Computed values

* one added water molecule (whole or as two hydroxyls) in amorphous InGaZnO4, mean over sites beside voids: HSE06 (relaxed in HSE06) (remark: a learned potential made the glass; not checked against measurements, and a related check on crystals missed) E(2 OH) − E(intact molecule) -0.33 eV
* near-interfacial C atom occupying one Si site in a stack of SiO2 on the polar planes of 4H-SiC, depth 3.2 Å in the 4H-SiC, SiO2 on Si-face (0001), interface 1: HSE06 (remark: one site in one model; one charge is only metastable; this method missed its lab check) Fermi level above the 4H-SiC VBM at which charge states +1 and 0 have equal formation energy -0.34 eV, Fermi level above the 4H-SiC VBM at which charge states 0 and -1 have equal formation energy 3.40 eV
* isolated system of one neutral manganese atom and one neutral zinc atom, head-on impact, CM-frame energies, lowest electronic state obtained: scalar-relativistic LDA (remark: not checked against measurements) closest-approach distance at 1 eV 1.965 angstrom, closest-approach distance at 3 eV 1.760 angstrom, closest-approach distance at 10 eV 1.488 angstrom, closest-approach distance at 30 eV 1.235 angstrom, closest-approach distance at 100 eV 0.966 angstrom, closest-approach distance at 300 eV 0.737 angstrom
* alpha-cristobalite SiO2 (101) surface, single silanol coverage 4.9 /nm², reaction O-AlMe(OiPr)* + O → O-AlMe(OCMe2)* + OH (hydrogen abstraction by a radical; following O-H* + AlMe2(OiPr) → O-AlMe(OiPr)* + CH4; the grafted Al is bonded to one O and one OH of the surface), A = 1.63 nm² per surface cell: ωB97M-V//r2SCAN+rVV10 (remark: not checked against measurements) reaction energy ΔE, separated reactants → separated products -0.27 eV
* Al(CH3)2 adsorbed on Al/Ni-terminated NiAl(110) precovered with 6.4 CH per nm², 0.94 nm² cell: r2SCAN+rVV10//rev-vdW-DF2 (remark: the same calculation in rev-vdW-DF2 missed its lab check on clean surfaces; the layer has a lower arrangement that the search missed) formation energy relative to Al(s), CH4(g) and H2(g) -0.04 eV, adsorption energy penalty vs. the clean surface (positive = weaker binding) -0.22 eV
* gas-phase electron-impact dissociative ionization CBr2 + e⁻ → Br⁺ + CBr + 2e⁻: CCSD(T)//ωB97X-D3(BJ) thermodynamic threshold energy at 0 K 14.32 eV
* hydrogenated amorphous SiCN with 39 atomic percent hydrogen (simulated as Si36N22C28H54), reaction Si-H + H2O → Si-OH + H2 of one molecule with one Si-H bond, at a 1.49 Å scissile bond chosen as representative, where the attacked silicon has 1 H, 1 N and 2 C ligands and the leaving hydrogen binds 1 Si: r2SCAN on r2SCAN+rVV10 geometries (remark: the same calculation in r2SCAN+rVV10 missed its lab check on reaction energies; the glass is a bond-switching model) ΔE_rxn (vs. free molecule + empty glass, by-product removed to the gas phase, negative = favourable) -0.89 eV
* the gas-phase dissociative electron attachment e⁻ + SeMeCl → SeCl + CH3⁻: ωB97M-V//ωB97X-D3(BJ) (remark: not checked against measurements) thermodynamic threshold energy at 0 K 2.53 eV
* product-complex minimum on the gas-phase potential energy surface for the protolysis Hf(CH3O)4 + HCl → Hf(CH3O)3Cl + CH3OH, calculated as a singlet: ωB97M-V//ωB97X-D3(BJ) (remark: not checked against measurements) H(298 K) − ΣH(free reactants, 298 K) -96.4 kJ mol⁻¹
* rhombohedral molybdenum disulfide, Ta-on-Mo substitution: r2SCAN+rVV10 Bader charge of the Ta atom in charge state -1 1.84 e
* a-HfO2/a-InGaZnO4 interface with a nearby oxygen vacancy, 0.8 Å into the amorphous InGaZnO4 from interface 1, total charge +1, reaction: H in the O vacancy → the vacancy + H on a nearby anion: HSE06 + transition-state theory with a kT/h prefactor (remark: one path at one site in one model; may include a change elsewhere in the stack; not checked against measurements) log10 kf (kf in s⁻¹, ZPE-corrected) at 125 °C 2.5, log10 kf (kf in s⁻¹, ZPE-corrected) at 400 °C 7.0, log10 of the ZPE-corrected reverse rate constant in s⁻¹ at 125 °C 1.5, log10 of the ZPE-corrected reverse rate constant in s⁻¹ at 400 °C 6.4
* aqueous cleavage of the B-O bond of [B(OH)2(OOH)-OH]⁻ by H2O2 (keeping its O-O bond), extra explicit H2O: 3, etchant: 1 mol/L, mechanism: dissociative: ωB97M-V/SMD//B3LYP-D4 (remark: this method missed its lab check; the change with temperature is unreliable) largest free energy barrier at 80 °C measured from the reactants or any preceding minimum 74.6 kJ mol⁻¹, log10 of the pseudo-first-order Eyring rate constant per bond in s⁻¹ at 80 °C and 1 mol/L etchant 1.8
* Si2ON2 (Cmc21), Pt on Si's site: DD-RSH-CAM (remark: spin-orbit coupling matters here, and is left out; less sure for a partly filled d or f shell; the carriers may be the host's own; a charge may not be stable; the host's gap may be too wide) E(2+/+) - E_VBM 0.37 eV, E_CBM - E(2+/+) 7.74 eV
* HfO2 (P21/c), baddeleyite structure, axes a < b < c, β = 100°, in tension along [010], other stresses relaxed: PBEsol true axial stress σt under 11.2% tensile strain 27.7 GPa, true axial stress σt under 11.9% tensile strain 27.0 GPa
* hydroxylated α-Al2O3(0001), with 15.3 bridging OH per nm², N atom (in C10H24MoN3; bonded to C and Mo; accepting an H bond from O; one of 2 alike) of the adsorbed product of the step O-H* + Mo(NtBu)2(NMe2)2 → O-Mo(NtBu)2(NMe2)* + HNMe2, coverage 0.73 per nm²: r2SCAN+rVV10 (remark: the product may have lower forms) internuclear distance of the nitrogen-carbon bond 1.44 angstrom, internuclear distance of the nitrogen-molybdenum bond 1.76 angstrom, acceptor···H separation in the H bond accepted from O–H 2.13 angstrom, height above the topmost non-hydrogen atom of the adsorbate-free surface 2.7 angstrom
* lone tin adatom on suspended monolayer 1H-WS2 with a tungsten monovacancy, as adsorbed: r2SCAN+rVV10 Bader charge of Sn 1.08 e, site-projected moment of Sn (Hirshfeld scheme) 0.00 μ_B, total magnetic moment 0 μ_B, nearest-neighbor Sn–S distance 2.50 angstrom